| Formula | Symmetry | Case | Method | Result |
|---|---|---|---|---|
| orthorhombic Sr2TaNO3 | Immm, no. 71 | - | BEEF-vdW | calculated bandgap energy 0.80 eV |
| tetragonal V5RuGe2 | P-4m2, no. 115 | - | r²SCAN+SOC | atomic volume 13.2 Å^3/atom |
| Pb7SiC4 | P3m1 | at 4 GPa | rVV10 | density of states within about 0.4 eV of the Fermi energy 0.349 states/eV per atom |
| trigonal In3As2Sb | P-3m1, no. 164 | -2.4% [0001] uniaxial strain | DFT (r2SCAN) | mean ε_trans 0.849 % |
| rhombohedral CoPtGeSi3 | R3m, no. 160 | - | DFT (PBEsol) | atomic volume 14.6 Å^3/atom |
| monoclinic Co2NiAg | P2_1/m, no. 11 | - | vdW-DF-cx | density of states within about 0.2 eV of the Fermi energy 1.083 states/eV per atom; spin polarization near EF -69.80 %; largest atomic spin magnetic moment 1.626 μ_B |
| monoclinic C16H6Cl2N4 | P2_1/c, no. 14 | under an applied pressure of 2 GPa | r²SCAN+D3(BJ) | lattice constant a 3.524 Å; b 18.56 Å; c-axis length 8.881 Å; ρ_calc 1.923 g cm⁻³; mean nearest-neighbour distance 1.251 Å; shortest H–X distance (X in the first shell) 1.079 Å |
| Co2TiSi2 | I4/mmm | - | PET-OMat-S (machine-learned potential) | atomic volume 12.9 Å^3/atom |